## Sc2SbSe (space group Pmmn)
optB88-vdW results
E$_{form}$: -1.3 eV per atom

## SnBr$_2$ (space group Pnma), uniaxially strained by +3% along [001]
rev-vdW-DF2 results
average electron effective mass: 0.59 m₀

## CsKZn$_2$P$_2$ (space group P-3m1)
DFT-r2SCAN results
elastic stiffness constant C$_{13}$: 10.36 GPa
elastic stiffness constant C$_{33}$: 60.20 GPa
elastic stiffness constant C$_{44}$: 17.77 GPa
Poisson's ratio (Voigt–Reuss–Hill average): 0.214
longitudinal sound velocity v$_l$ (polycrystalline): 4.519 km/s
S-wave velocity of the polycrystalline material: 2.726 km/s

## WSn$_2$ (space group Fddd)
DFT-PBEsol results
Hill shear modulus: 80.23 GPa
polycrystalline Young's modulus (Hill): 202.0 GPa
Poisson's ratio (Voigt–Reuss–Hill average): 0.259
longitudinal sound velocity v$_l$ (polycrystalline): 4.655 km/s
S-wave velocity of the polycrystalline material: 2.656 km/s
Debye characteristic temperature from elastic data: 321.1 K